Al₄Hf₂ZrC₆ in R3m, no. 160, tin replacing aluminum (site 3 of 4), 1/16 substitution by rev-vdW-DF2 → density of states within about 0.4 eV of the Fermi level 0.123 states/eV per atom
Zr₆MoAg in C2/m, no. 12, (1 0 0) facet, thickness t = 11.6 Å by hybrid DFT (HSE06) (remark: doubtful: it includes the strain energy of another functional's geometry) → surface energy 1.59 J/m2
Ba₂AuO₂Br in R3̄m, no. 166 by DFT (r2SCAN) (remark: doubtful) → hole mass (harmonic mean over directions) 4.553 m_e
MoPt₂Si₃ in Pmc2₁, no. 26 by vdW-DF-cx → density of states within about 0.4 eV of the Fermi level 0.215 states/eV per atom
Al₄GaN₃As₂ in P1, no. 1 by PET-OMat-S+D3(BJ) (machine-learned potential) → volume 14.5 Å³/atom
RbAlSbH in R3m, no. 160, (112̄0) facet, thickness t = 13.1 Å by sX-LDA → calculated band gap 1.38 eV
perovskite YGaO₃ by hybrid DFT (HSE06) → calculated widest gap near the Fermi level 5.763 eV, calculated gap between filled and empty levels 5.763 eV
Tl3In2I5 in C2/m by PET-OMat-S (machine-learned potential) → shear modulus (Hill average) 5.39 GPa, Young's modulus (Hill average) 14.28 GPa, Poisson's ratio (Hill average) 0.324, longitudinal speed of sound in a polycrystal 1.940 km/s, transverse speed of sound in a polycrystal 0.989 km/s, elastic Debye temperature 93.10 K
Y₂Sc₂GaN₅ in R3̄m, no. 166, neutral vacancy on the nitrogen sublattice (next to 6 Y), pure-element reservoirs, 30-atom supercell by MACE-MPA-0 (machine-learned potential) → formation energy 3.36 eV
BiAlO3 in Pcca, (001) surface, 4.9 Å film by HISS+SOC → electron affinity 2.76 eV
Mg₂IrSi₂ in P4/mbm, no. 127 by DFT-PBEsol → lattice constant a 6.201 Å, lattice constant c 4.158 Å
Ta2Ru in I4/mmm, (001) surface, 9.7 Å film by vdW-DF2 → density of states within about 0.2 eV of the Fermi level 1.383 states/eV per atom